DFT results

When the reaction O-InCl2* + H2O → O-InCl(OH)* + HCl (co-reactant's ligand exchange; following O-H* + InCl3 → O-InCl2* + HCl; the grafted In is bonded to one O and one OH of the surface) on hydroxylated rutile SnO2(110) (4.7 terminal OH nm⁻², 4.7 bridging OH nm⁻²) (surface cell area 1.29 nm²) is calculated with RPBE//r²SCAN+rVV10 (remark: not checked against measurements; sensitive to the slab's thickness), the pre-reaction adsorption energy, negative when bound is -0.42 eV, the reaction energy from separated reactants to separated products, best site found is 0.52 eV and the reaction energy from separated reactants to adsorbed products, before desorption is 0.61 eV. When the etch step (*N)2(*NH)SiF + H2O(g) → (*N)(*NH)SiF(OH) + *NH (H2O breaking the Si-N back bond (to *N)) on (0001) face of beta-Si3N4 bearing 6.0 fluorine atoms and 6.0 NH groups per square nanometer (1.50 nm² supercell) is calculated with RPBE//r²SCAN+rVV10 (remark: not checked against measurements), the initial-state adsorption energy Ead (negative for binding) is -0.06 eV, the ΔE (separated reactants → product) is 1.53 eV and the energy change on forming the product from the separated reactants at the most favourable site identified is 0.52 eV.